BaCuGe3, (100)-oriented slab, ca. 9 Å thick, in the ordered crystal's own setting, outermost Cu sites occupied by Pt by r²SCAN (remark: doubtful) → density of states within about 0.2 eV of the Fermi level 0.341 states/eV per atom
rhombohedral Co3TeO6 (R3), Sr_Co center (site 3 of 3), substitution level 1/12 by HSE12s (remark: not the ground state) → net spin moment of the cell 33 μB, largest spin moment on one atom 2.743 μB
chalcopyrite ZnSiAs2 (I-42d) by GLLB-SC → mean electron mass 0.37 electron masses
BaRh2In, (10-10)-oriented slab, ca. 12 Å thick, in the ordered crystal's own setting, outermost Rh sites occupied by Cu by r²SCAN → density of states within about 0.2 eV of the Fermi level 0.787 states/eV per atom
orthorhombic Pd11Au4In9 (Cmmm), V_In^0 center (10-fold site), 48-atom supercell, elemental reference states by PET-MAD-S 1.6 (machine-learned potential) → defect formation energy 1.04 eV
tetragonal ZrAg4 (I4/m) by HSE → density of states within about 0.2 eV of the Fermi level 0.324 states/eV per atom
(100) monoclinic NbW4Mo surface (C2/m), thickness t = 3.9 Å by r2SCAN+SOC → work function 4.34 eV
monoclinic CsTiSe2 (C2/c) by r2SCAN+rVV10 (remark: doubtful) → hole mass (harmonic mean over directions) 3.791 m_e
tetragonal Cs2TiBr5I (I4mm) by DFT-LDA → hole mass (harmonic mean over directions) 0.992 m_e
SrCaCu2P2 (P-3m1), (11-20) surface, 8.0 Å film by N12 (remark: doubtful: it includes the strain energy of another functional's geometry) → surface energy 0.97 J/m²
(110) tetragonal AgCu4 surface (I4/mmm), thickness t = 5.6 Å by GAM (remark: doubtful) → density of states within about 0.2 eV of the Fermi level 0.336 states/eV per atom
triclinic ordered CdS0.5Se0.5 (P-1) by HSE → calculated widest gap near the Fermi level 0.804 eV, calculated gap between filled and empty levels 0.804 eV
Cr4CuTe8 (F-43m) by GGA-PBEsol → volume 24.2 Å³ per atom
KAuBr3 (C2/m), (100) surface, 16.2 Å film by optB88-vdW (remark: doubtful: it includes the strain energy of another functional's geometry) → surface energy 0.29 J/m²
Ti3GaAl2, (100)-oriented slab, t_film ≈ 8 Å, surface ∥ parent {112}_tet, Ge replacing the outermost Al by GGA-PBEsol → density of states within about 0.2 eV of the Fermi level 1.013 states/eV per atom
trigonal RhPCl2 (P3m1) by r2SCAN+D3(BJ) → hole mass (harmonic mean over directions) 1.340 m_e